PBEsol run on Cu2CdSnO4 (P-3m1), at 5 GPa finished: magnetization M = 0.07 μB per atom
PBEsol run on BaMnO3 (P63mc), spins ferromagnetic finished: magnetization M = 0.60 μB per atom
PBEsol run on MgVPBr (Pmm2) finished: magnetization M = 0.75 μB per atom
PBEsol run on MnInO₃ (R3m) (remark: not the ground state) finished: magnetization M = 0.74 μB per atom
B3LYP run on NiTiF₆ (Fm-3m), using the NiZrF₆ cell parameters finished: magnetization M = 0.25 μB per atom
revPBE run on TaMoO₄ (Cmmm) (remark: doubtful: the cell isn't fully relaxed) finished: magnetization M = 0.26 μB per atom
PBE run on Fe3In (Pm-3m) finished: magnetization M = 1.76 μB per atom
PBEsol run on CdMn₂Te₃ (P3m1), +2% uniaxial deformation along [0001] finished: magnetization M = 0.00 μB per atom
PBEsol run on V₃CrO₈ (Cmmm) finished: magnetization M = 0.41 μB per atom
PBEsol run on ordered VS₁.₅Se₀.₅, two-dimensional structure, using the Sn₂S₃Se cell parameters finished: magnetization M = 0.33 μB per atom
PBEsol run on FeCl₃, two-dimensional structure (remark: not the ground state) finished: magnetization M = 1.25 μB per atom
PBE run on Ba₂FeTaO₆ (P4/mmm), (001) in-plane biaxial strain of +3%, no out-of-plane cell relaxation (remark: not the ground state) finished: magnetization M = 0.45 μB per atom
PBE run on BaMn2P2 (I4/mmm) finished: magnetization M = 0.55 μB per atom
r2SCAN run on VO₂(B), biaxial ε∥ = +1.6%, (001) plane finished: magnetization M = 0.33 μB per atom
PBE run on BaSrTiRuO₆ (P4mm), biaxial ε∥ = -2.25%, (110) plane (remark: doubtful) finished: magnetization M = 0.04 μB per atom
PBE+U run on NiTlSbO4 (R-3) finished: magnetization M = 0.00 μB per atom
PBEsol run on CrMnNi2As2 (P-62m), +1% biaxial strain in the (0001) plane finished: magnetization M = 0.97 μB per atom
mBJ run on orthorhombic YCrO₃ (remark: not the ground state) finished: magnetization M = 0.60 μB per atom
r2SCAN run on HfTa₂Fe (P4/mmm) finished: magnetization M = 0.21 μB per atom
PBE run on Sr₂TiMoO₆ (I4/m), -4.5% uniaxial deformation along [100] finished: magnetization M = 0.00 μB per atom
PBE run on BaFe2P2O8 (P-1), +0.8% uniaxial strain along [010] finished: magnetization M = 0.62 μB per atom
PBE run on NiCr₃C₄ (Pmmm) finished: magnetization M = 0.49 μB per atom
PBE+U run on Ag₄Mn₂O₅ (Fddd) finished: magnetization M = 0.00 μB per atom
LAK run on TiCu₃O₄ (P2/m), under 3 GPa finished: magnetization M = 0.12 μB per atom